r²SCAN gives monoclinic Ga<sub>2</sub>Al<sub>2</sub>P<sub>3</sub>Sb in Pm, monoclinic a calculated widest band gap in the vicinity of the Fermi level of 0.828 eV and a calculated E<sub>LUMO</sub> − E<sub>HOMO</sub> of 0.828 eV. r²SCAN gives a neutral Y vacancy (12-fold site) in Y6Ga2Al in P-62m (27-atom cell) a density of states within about 0.4 eV of the Fermi energy of 1.128 states/eV per atom. HISS gives the (010) surface of orthorhombic strontium zirconium selenide (SrZrSe<sub>3</sub>) in Pnma, orthorhombic (5.9 Å film) (remark: doubtful: it includes the strain energy of another functional's geometry) a surface energy σ of 0.7 J/m2. r²SCAN predicts that the (010) surface of Nb4W3 in Cm (4.8 Å film) has a calculated E<sub>gap</sub> of 0.0 eV. SOGGA predicts that a tetragonal CoPt<sub>5</sub>(101) slab in P4/mmm, tetragonal (10.6 Å film) has a density of states within about 0.2 eV of the Fermi energy of 1.368 states/eV per atom, a spin polarization P close to the Fermi level of -11.44 % and a maximum local spin moment of 2.064 μ_B. In experiments on RbSbF3Br (P-1), the density is 4.23 g/cm³ (triclinic, single crystal, measured density). HSE06 gives RbSbF3Br in P-1 a unit cell dimension a of 4.586 Å, a unit-cell edge length b of 7.851 Å, a unit-cell parameter c of 9.026 Å, a theoretical density of 4.002 g/cm3, a mean nearest-neighbour distance of 2.294 Å and a shortest interatomic contact of 1.950 Å. r²SCAN gives Ag substituting for Hg in CuHgF5 in C2/m (1 in 4) a unit cell dimension a of 7.640 Å, a unit-cell edge length b of 7.967 Å, a unit-cell parameter c of 3.779 Å, an average bond length at the dopant site (6 nearest neighbors) of 2.188 Å and an atomic volume change ΔΩ/Ω<sub>0</sub> of -1.610 %. HSE06 gives monoclinic Zn<sub>2</sub>Cu<sub>2</sub>Sn<sub>3</sub>SiP<sub>8</sub> in C2, monoclinic a calculated E<sub>gap</sub> of 0.0 eV. mBEEF predicts that a substitutional Ag impurity at the Ta site in orthorhombic tantalum monoboride (TaB) in Cmcm, orthorhombic (1 in 14) (remark: doubtful: it includes the strain energy of another functional's geometry) has a ΔE<sub>sub</sub> of 4.3 eV. LDA predicts that Ba6GaSb2 in P-62m has a density of states within about 0.4 eV of the Fermi energy of 0.943 states/eV per atom. PBEsol predicts that a tetragonal LaAgCuGe<sub>2</sub>(100) slab in I-4m2, tetragonal (8.5 Å film) has a calculated E<sub>gap</sub> of 0.0 eV. HSE06 gives the (11-20) surface of Hf2S in P-3m1 (10.3 Å film) a density of states within about 0.2 eV of the Fermi energy of 0.362 states/eV per atom. HSE06 gives Li substituting for Ni (site 2 of 2) in Fe5CoNi4 in P4/mmm (25% Li) a density of states within about 0.4 eV of the Fermi energy of 0.461 states/eV per atom, a spin polarization P close to the Fermi level of -56.09 %, a total spin moment per cell of 19.29 μ_B and a maximum local spin moment of 3.259 μ_B. TPSS gives an orthorhombic SrCaMgAsSb(100) slab in Cmc2<sub>1</sub>, orthorhombic (9.0 Å film) an EA of 2.9 eV. r²SCAN predicts that Cu3Au-type Pt<sub>3</sub>Sn has a density of states within about 0.4 eV of the Fermi energy of 0.315 states/eV per atom. MACE-MPA-0 (machine-learned potential) gives the (100) surface of okayamalite (Ca<sub>2</sub>B<sub>2</sub>SiO<sub>7</sub>) (7.1 Å film) a surface energy σ of 0.9 J/m2. PBEsol gives MgPd4Sn2 in R-3m a calculated E<sub>gap</sub> of 0.0 eV. SCAN+rVV10 gives a tetragonal LaRu<sub>2</sub>Si<sub>2</sub>N(100) slab in I4/mmm, tetragonal (8.1 Å film) (remark: doubtful) a density of states within about 0.2 eV of the Fermi energy of 0.481 states/eV per atom. GAM predicts that a substitutional Pb impurity at the Ag site in tetragonal AgAu<sub>2</sub>InSb<sub>2</sub> in P-4m2, tetragonal (1 in 4) (remark: doubtful: it includes the strain energy of another functional's geometry) has a ΔE<sub>sub</sub> of 0.0 eV. r²SCAN predicts that a substitutional Te impurity at the As site (site 1 of 2) in hexagonal Al<sub>3</sub>As<sub>2</sub>Sb in P6<sub>3</sub>mc, hexagonal (1 in 16) has a unit cell dimension a of 4.154 Å, a unit-cell parameter c of 20.37 Å, an average bond length at the dopant site (4 nearest neighbors) of 2.726 Å and an atomic volume change ΔΩ/Ω<sub>0</sub> of 1.528 %. PBEsol gives a (100) film of HfNb2Si2 (about 10 Å thick (on the ordered crystal's own axes), with Zr for the outermost Nb) a mean nearest-neighbour distance of 2.559 Å, a geometric thickness (center to center of the outermost atoms) of 9.152 Å and a minimum distance d<sub>min</sub> from a substitution site to any atom in the rest of the slab of 2.674 Å. PBEsol gives Se substituting for S (site 2 of 2) in Y6SbP2S3 in P-1 (1 in 9) a density of states within about 0.4 eV of the Fermi energy of 0.314 states/eV per atom. HSE06 predicts that a substitutional Se impurity at the S site (site 2 of 5) in monoclinic TaW<sub>3</sub>S<sub>5</sub>Te<sub>3</sub> in Pm, monoclinic (1 in 10) has a density of states within about 0.4 eV of the Fermi energy of 0.254 states/eV per atom. PBEsol predicts that monoclinic MnFe<sub>2</sub>C in P2<sub>1</sub>/c, monoclinic has a density of states within about 0.4 eV of the Fermi energy of 1.319 states/eV per atom, a spin polarization P close to the Fermi level of -4.40 % and a maximum local spin moment of 0.456 μ_B. MS1 predicts that a substitutional Bi impurity at the S site in a sheet of titanium disulfide (TiS<sub>2</sub>) (1 in 24) (remark: doubtful) has an electron work function of 5.0 eV. PBEsol gives In substituting for Co in Heusler MnCo2Si in Fm-3m (12.5% In) a density of states within about 0.4 eV of the Fermi energy of 0.471 states/eV per atom, a spin polarization P close to the Fermi level of 4.23 %, a total spin moment per cell of 20.03 μ_B and a maximum local spin moment of 3.033 μ_B. PBEsol predicts that a substitutional Cs impurity at the Ba site in hexagonal BaAuSb in P6<sub>3</sub>/mmc, hexagonal (1 in 8) has a calculated E<sub>LUMO</sub> − E<sub>HOMO</sub> of 0.000 eV. PET-OMAD-S (machine-learned potential) gives a cubic IrRhZnAl(110) slab in F-43m, cubic (10.5 Å film) a surface energy σ of 2.1 J/m2. r²SCAN gives a substitutional Ga impurity at the Sn site (next to 3 Si and 1 Sn) in monoclinic Sn<sub>3</sub>GeSi<sub>12</sub> in Cm, monoclinic (1 in 9) a ΔE<sub>sub</sub> of -0.7 eV. Measurements on Ag2Al (Mg type (hP2), P63/mmc) find a density of 8.12 g/cm³. r²SCAN predicts that monoclinic Ag<sub>2</sub>Al in C2/m, monoclinic has a unit cell dimension a of 10.46 Å, a unit-cell edge length b of 2.911 Å, a unit-cell parameter c of 6.807 Å, a theoretical density of 8.113 g/cm3, a mean nearest-neighbour distance of 2.786 Å and a ∠(a, c) of the conventional cell of 106.6 deg. r²SCAN gives triclinic InAl<sub>3</sub>Sb<sub>2</sub>As<sub>2</sub> in P1, triclinic a heat of formation of -0.4 eV/atom. PBEsol gives Ga5SbAs2Se3 in Pmm2 a calculated E<sub>gap</sub> of 0.2 eV.